Calculated properties

When the (001) surface of GaNbO4 (P2/c) (7.4 Å film) is calculated with MACE-MPA-0 (machine-learned potential), the surface energy per unit area is 1.0 J/m².